Calculated properties

With DFT-r2SCAN, we obtain for Ti2Rh in I4/mmm (-1% uniaxial strain along [001]) a density of states N(E) averaged over approximately EF ± 0.2 eV of 0.439 states/eV per atom, an average Fermi velocity of 4.242 10⁵ m/s, an E_strained − E_unstrained of 0.887 meV per atom and an applied uniaxial stress (σ > 0 for tension) of -1.910 GPa.
With DFT-r2SCAN, we obtain for B2 CoGa (+2.25% [001]/[110] shear strain) a density of states N(E) averaged over approximately EF ± 0.2 eV of 0.628 states/eV per atom, an average Fermi velocity of 2.620 10⁵ m/s, an E_strained − E_unstrained of 2.244 meV per atom and a shear component of the stress tensor of 2.782 GPa.